Calculated properties

Calculations on O on C's site next to Ti on Si's site in 4H-SiC (space group P63mc) (4H polytype, charge -1, spin 1/2, on the hexagonal site of C and the quasi-cubic site of Si, about Cs symmetry, nucleus: C with 3 Si at 1.84 to 1.85 Å and 1 Ti at 2.07 Å, 2.07 Å from the atom with the most spin, mean of 2 alike) with PBEsol on HSE06 geometries yield an isotropic ¹³C hyperfine coupling a of -6.42 MHz, an axial ¹³C hyperfine coupling b (A∥ = a + 2b) of -1.10 MHz and a net spin on the atom (in its Voronoi cell) of 0.018 electrons.

Calculations on N on C's site next to Si on C's site in C (space group Fd-3m) (charge 0, spin 1/2, about Cs symmetry, nucleus: C with 4 C at 1.48 to 1.55 Å, 1.48 Å from the atom with the most spin, mean of 2 alike) with PBEsol on HSE06 geometries yield an isotropic ¹³C hyperfine coupling a of -17.9 MHz, an axial ¹³C hyperfine coupling b (A∥ = a + 2b) of 1.14 MHz and a net spin on the atom (in its Voronoi cell) of 0.005 electrons.

With HSE, we obtain for the C_O–Si_Zr center in monoclinic zirconia (space group P2₁/c, monoclinic) (charge +1, spin 1/2, on the O site with 4 Zr at a mean 2.21 Å, about C1 symmetry, nucleus: C with 1 O at 1.43 Å, 1 Si at 1.86 Å and 2 Zr at 2.38 to 2.79 Å, part of the defect and with the most spin) (remark: this charge is never the stable one) an isotropic ¹³C hyperfine coupling a of 101 MHz, an axial ¹³C hyperfine coupling b (A∥ = a + 2b) of 67.7 MHz, a net spin on the atom (in its Voronoi cell) of 0.727 electrons, a net s spin on the atom (in its PAW sphere) of 0.027 electrons and a net p spin on the atom (in its PAW sphere) of 0.364 electrons.

Calculations on the Al_Hf–C_O center in ordered Hf₀.₅Zr₀.₅O₂ (space group Pc, monoclinic) (polar orthorhombic phase, Hf and Zr in alternate (001) planes, charge 0, spin 1/2, on the O site with 2 Hf and 1 Zr at a mean 2.11 Å, about C1 symmetry, nucleus: C with 1 O at 1.47 Å, 1 Al at 1.93 Å and 1 Zr at 2.31 Å, part of the defect and with the most spin) with r2SCAN on HSE06 geometries (remark: in a test radical the isotropic part was over 25% off the all-electron value) yield an isotropic ¹³C hyperfine coupling a of 152 MHz and an axial ¹³C hyperfine coupling b (A∥ = a + 2b) of 69.5 MHz.

With PBEsol on HSE06 geometries, we obtain for the C_Al–Ga_Al center in corundum (alumina) (charge +3, spin 1, about C1 symmetry, nucleus: C with 3 O at 1.29 to 1.30 Å, part of the defect, 2.85 Å from the atom with the most spin) an isotropic ¹³C hyperfine coupling a of -0.29 MHz, an axial ¹³C hyperfine coupling b (A∥ = a + 2b) of 0.41 MHz and a net spin on the atom (in its Voronoi cell) of 0.001 electrons.